Calculated properties

According to PBE+D3, selenium at the arsenic position in aluminium arsenide (site fraction 1/16) (remark: doubtful) has a total spin magnetic moment of the cell of 0.124 Bohr magnetons and a maximum site-projected spin moment of 0.013 Bohr magnetons. At the DFT-PBE level, zirconium at the niobium position in layered lithium niobite (+1% (0001) epitaxial strain, dopant fraction 1/8) (remark: doubtful) shows a total spin magnetic moment of the cell of 0.315 Bohr magnetons and a maximum site-projected spin moment of 0.052 Bohr magnetons. According to PBE+D3(BJ), a neutral sulfur-site vacancy in zirconium disulphide in P3̄m1, trigonal (27-atom simulation cell, -4.5% equibiaxial strain parallel to (0001)) (remark: doubtful) has a total spin magnetic moment of the cell of 0.274 Bohr magnetons and a maximum site-projected spin moment of 0.023 Bohr magnetons. At the HSEsol level, a neutral silicon-site vacancy (site 3 of 4) in GeSi₂ in C2/m, monoclinic (calculated in a cell of 72 atoms) (remark: doubtful) shows a total spin magnetic moment of the cell of 0.000 Bohr magnetons. At the DFT-PBE level, a neutral silicon-site vacancy (site 8 of 8) in Si₂GeN₄ in P1, triclinic (calculated in a cell of 28 atoms) shows a total spin magnetic moment of the cell of 4 Bohr magnetons and a maximum site-projected spin moment of 0.636 Bohr magnetons. According to DFT-r2SCAN, phosphorus at the sulfur position in rock-salt calcium monosulfide in Fm3̄m, cubic (P doping level: 12.5%) has a total spin magnetic moment of the cell of 1 Bohr magnetons and a maximum site-projected spin moment of 0.318 Bohr magnetons. According to PBE+D3(BJ), chlorine at the sulfur position in ordered InSe₀.₇₅S₀.₂₅ in P3m1, trigonal (site fraction 1/4) (remark: doubtful: the moment doesn't fit the electron count, so bands are partly filled on this k-mesh) has a total spin magnetic moment of the cell of 0.556 Bohr magnetons and a maximum site-projected spin moment of 0.048 Bohr magnetons. According to DFT-PBE, substitutional nitrogen in a sheet of carbon (N doping level: 5.56%) (remark: doubtful: the moment doesn't fit the electron count, so bands are partly filled on this k-mesh) has a total spin magnetic moment of the cell of 0.556 Bohr magnetons and a maximum site-projected spin moment of 0.077 Bohr magnetons. At the RPBE level, a neutral magnesium antisite on the titanium site in Mg₂TiSiO₆ in R3, rhombohedral (calculated in a cell of 40 atoms) shows a total spin magnetic moment of the cell of 2 Bohr magnetons and a maximum site-projected spin moment of 0.273 Bohr magnetons. According to DFT-PBE, nitrogen at the oxygen position (next to 1 W) in ordered Mo₀.₅W₀.₅O₃ in P4mm, tetragonal (site fraction 1/24) has a total spin magnetic moment of the cell of 1 Bohr magnetons and a maximum site-projected spin moment of 0.394 Bohr magnetons. According to PBE+D3(BJ), chlorine at the sulfur position (site 1 of 4) in HfSnS₄ in P3m1, trigonal (site fraction 1/16) (remark: doubtful) has a total spin magnetic moment of the cell of 0.334 Bohr magnetons and a maximum site-projected spin moment of 0.056 Bohr magnetons. According to DFT-r2SCAN, P substituting for O (next to 3 Mg and 1 Zn) in MgZnO2 in P3m1 (1 in 18) has a total spin magnetic moment of the cell of 1 Bohr magnetons and a maximum site-projected spin moment of 0.316 Bohr magnetons. At the PBE+D3 level, N substituting for O (site 1 of 2) in GaAlO3 in R32 (1 in 24) shows a total spin magnetic moment of the cell of 1 Bohr magnetons and a maximum site-projected spin moment of 0.824 Bohr magnetons. According to rSCAN, a neutral silicon-site vacancy (site 1 of 3) in silicon(IV) oxide in C2, monoclinic (calculated in a cell of 24 atoms) has a total spin magnetic moment of the cell of 2 Bohr magnetons and a maximum site-projected spin moment of 0.705 Bohr magnetons. At the DFT-r2SCAN level, Ta substituting for Ti (site 1 of 2) in TiSiC2 in P3m1 (1 in 8) shows a total spin magnetic moment of the cell of 1 Bohr magnetons and a maximum site-projected spin moment of 0.102 Bohr magnetons. At the DFT-r2SCAN level, a neutral zirconium-site vacancy in yttrium zirconate in Fd3̄m, cubic (calculated in a cell of 44 atoms) shows a total spin magnetic moment of the cell of 4 Bohr magnetons and a maximum site-projected spin moment of 0.664 Bohr magnetons. At the DFT (LDA) level, Al substituting for Ge in MgGeN2 in P3m1 (1 in 9) (remark: doubtful: the moment doesn't fit the electron count, so bands are partly filled on this k-mesh) shows a total spin magnetic moment of the cell of 0.806 Bohr magnetons and a maximum site-projected spin moment of 0.193 Bohr magnetons. According to AM05, nickel at the copper position in NaCuSe in Cmme, orthorhombic (+0.8% (110) epitaxial strain, dopant fraction 1/8) has a total spin magnetic moment of the cell of 1.074 Bohr magnetons and a maximum site-projected spin moment of 0.693 Bohr magnetons. According to SCAN, antimony at the titanium position in dolomite-type BaB₂TiO₆ (site fraction 1/4) has a total spin magnetic moment of the cell of 1 Bohr magnetons and a maximum site-projected spin moment of 0.309 Bohr magnetons. At the PBE+D3(BJ) level, vanadium at the tungsten position in ordered Mo₀.₅W₀.₅Se₂ in P3̄m1, trigonal (site fraction 1/6) (remark: doubtful: the moment doesn't fit the electron count, so bands are partly filled on this k-mesh) shows a total spin magnetic moment of the cell of 0.522 Bohr magnetons and a maximum site-projected spin moment of 0.227 Bohr magnetons. According to PBE+D3(BJ), vanadium at the hafnium position (next to 3 S and 3 Se) in Hf₂ZrS₅Se in P3m1, trigonal (V doping level: 12.5%) has a total spin magnetic moment of the cell of 1.001 Bohr magnetons and a maximum site-projected spin moment of 1.103 Bohr magnetons. According to DFT-PBEsol, N substituting for O (2-fold site) in TiO2 in Pnma (6.25% N) has a total spin magnetic moment of the cell of 1 Bohr magnetons. At the PBEsol+D3(BJ) level, oxygen at the nitrogen position (next to 3 Al and 1 Ga) in ordered Ga₀.₅Al₀.₅N in Pmn2₁, orthorhombic (site fraction 1/16) shows a total spin magnetic moment of the cell of 0.926 Bohr magnetons and a maximum site-projected spin moment of 0.296 Bohr magnetons. At the DFT-PBE level, a neutral selenium antisite on the tungsten site in ordered W₀.₅Mo₀.₅SeTe in P6̄m2, hexagonal (calculated in a cell of 24 atoms) shows a total spin magnetic moment of the cell of 0.000 Bohr magnetons and a maximum site-projected spin moment of 0.000 Bohr magnetons. At the DFT-PBEsol level, aluminum at the tin position in ordered Sn₀.₅Ge₀.₅N in Ima2, orthorhombic (site fraction 1/8) (remark: doubtful) shows a total spin magnetic moment of the cell of 0.184 Bohr magnetons and a maximum site-projected spin moment of 0.025 Bohr magnetons. At the DFT-PBE level, a neutral O vacancy (5-fold site) in KNbO3 in Amm2 (30-atom cell) (remark: doubtful: the moment doesn't fit the electron count, so bands are partly filled on this k-mesh) shows a total spin magnetic moment of the cell of 0.577 Bohr magnetons and a maximum site-projected spin moment of 0.208 Bohr magnetons. At the r2SCAN+rVV10 level, a neutral Li vacancy in LiTaO3 in Cmcm (30-atom cell) shows a total spin magnetic moment of the cell of 1 Bohr magnetons and a maximum site-projected spin moment of 0.187 Bohr magnetons. According to r2SCAN+D3(BJ), a neutral nitrogen-site vacancy in LiH₂N in C2, monoclinic (calculated in a cell of 32 atoms) has a total spin magnetic moment of the cell of 1 Bohr magnetons and a maximum site-projected spin moment of 0.073 Bohr magnetons. At the DFT-PBE level, antimony at the sulfur position (site 1 of 3) in ordered ZrS₁.₅Se₀.₅ in P3m1, trigonal (site fraction 1/12) (remark: doubtful) shows a total spin magnetic moment of the cell of 0.437 Bohr magnetons and a maximum site-projected spin moment of 0.205 Bohr magnetons. According to rev-vdW-DF2, a neutral chlorine-site vacancy (next to 1 Cd and 2 Zn) in ordered Zn₀.₇₅Cd₀.₂₅Cl₂ in R3̄m, rhombohedral (calculated in a cell of 24 atoms) (remark: doubtful: the moment doesn't fit the electron count, so bands are partly filled on this k-mesh) has a total spin magnetic moment of the cell of 0.780 Bohr magnetons and a maximum site-projected spin moment of 0.234 Bohr magnetons. According to DFT-PBE, indium at the germanium position in Mg₂TiGeO₆ in R3, rhombohedral (site fraction 1/4) has a total spin magnetic moment of the cell of 0.999 Bohr magnetons and a maximum site-projected spin moment of 0.104 Bohr magnetons. According to BLYP, a neutral germanium-site vacancy (site 1 of 2) in alpha-trigermanium tetranitride (calculated in a cell of 28 atoms) has a total spin magnetic moment of the cell of 4 Bohr magnetons and a maximum site-projected spin moment of 1.030 Bohr magnetons.